Computed values

Formula	Case	Method	Remark	Result
bare TiN(100)	reaction [C6H5N]H* + AlH3(NMe3) → [C6H5N]AlH2(NMe3)* + H2 (AlH3(NMe3) = trihydrido(trimethylamine)aluminium) at a full inhibitor layer of aniline (bound by aniline → C6H6N* + ½ H2; 4.5 per nm²), 1.78 nm² cell	optB88-vdW//r²SCAN+rVV10	not checked against measurements	saddle-point energy relative to the isolated reactants 1.87 eV; energy change of reaction from isolated reactants to adsorbed products 0.90 eV; reaction energy between isolated reactants and isolated products 0.66 eV
bare TaN(100), cubic phase, distorted	MoCl5 adsorbed, simulation cell cross-section 1.54 nm²	r²SCAN+rVV10	not checked against measurements; a structure isn't fully relaxed; includes a rearrangement of the surface; the ideal slab's distortion is peculiar to this cell	molecular adsorption energy (negative if bound) -8.25 eV
bare Ru(0001) surface	reaction [C2H3O2]* + TiCl4 → Cl* + [C2H3O2]TiCl3* at a full inhibitor layer of acetic acid (bound by AcOH → C2H3O2* + ½ H2; 7.6 per nm²), less one molecule per cell,, lateral cell area 1.57 nm², under 10 Pa of gas	transition-state theory on rev-vdW-DF2//r²SCAN+rVV10	not checked against measurements; from a constrained structure, not a true saddle; the product can fall back, so it assumes a further step that takes 1 s; with estimated vibrations	log10 of the site-normalised net rate (s⁻¹) at 150 °C, parallel reactions not considered -0.3; log10 of the site-normalised net rate (s⁻¹) at 250 °C, parallel reactions not considered -0.7
aminated monoclinic HfO2(001), with 3.8 bridging NH2 and 3.8 bridging OH per nm²	reaction Ru(EtCp)2 → Ru(EtCp)* + EtCp* (Ru(EtCp)2 = bis(ethylcyclopentadienyl)ruthenium), 1.06 nm² cell	rev-vdW-DF2//r²SCAN+rVV10	r2SCAN+rVV10 missed its lab check on barriers; a lower path may exist; crowded by its periodic images; the slab has a lower form	barrier height measured from the adsorbed state 3.26 eV; saddle-point energy relative to the isolated reactants 2.44 eV
amorphous Al₂O₃ with 7.2 OH per nm² after RuCp2 chemisorption by O-H* + RuCp2 → O-Ru(C₅H₅)* + CpH	reaction Ru(C5H5)* + H2 → RuH* + CpH, simulation cell cross-section 1.11 nm²	r²SCAN+rVV10	not checked against measurements; a bond of the adsorbed molecule is much longer than in the gas; a lower path may exist; one patch of a glass that a learned potential made; the slab has a lower form	barrier height measured from the adsorbed state 1.31 eV
pristine NiSi(010) in the Pnma setting, where b is the smallest lattice parameter	reaction Hf(NMe2)4 → C8H23HfN4* + H* (by C-H scission; Hf(NMe2)4 = tetrakis(dimethylamido)hafnium) at a full inhibitor layer of butanethiol (bound by BuSH → C4H9S* + H*; 4.4 per nm²), lateral cell area 1.13 nm², under 10 Pa of gas	transition-state theory on optB88-vdW//r²SCAN+rVV10	not checked against measurements; crowded by its periodic images; the slab has a lower form; with estimated vibrations	Arrhenius activation energy of the surface reaction starting from the adsorbed state at 250 °C 2.56 eV; log10 of the rate constant from the adsorbed state in s⁻¹ at 250 °C -17.7
β-Mo₂N-type W₂N(001), tetragonal, bare	reaction MoCl5 → MoCl3* + Cl* + Cl* (in which further bonds part too), simulation cell cross-section 1.46 nm²	r²SCAN+rVV10	the slab has a lower form	q_Bader of the reacting W atom at the transition state 1.13 e; q_Bader of the reacting Mo atom at the transition state 1.19 e; q_Bader of the reacting Cl atom at the transition state -0.61 e
dried non-crystalline SiO₂ featuring exposed, strained Si sites and free OH groups at an areal density of 1.4 nm⁻²	reaction Mo(PhEt)2 → Mo(PhEt)* + PhEt (with further changes of bonds; Mo(PhEt)2 = bis(ethylbenzene)molybdenum), simulation cell cross-section 1.45 nm²	r²SCAN+rVV10	this method missed its lab check on barriers; a lower path may exist; a spin crossing wasn't calculated; one patch of a glass that a learned potential made; other bonds change too; the path was followed in a higher electronic state; the saddle may be that of another motion; the slab has a lower form	barrier height measured from the adsorbed state 1.20 eV; saddle-point energy relative to the isolated reactants 0.11 eV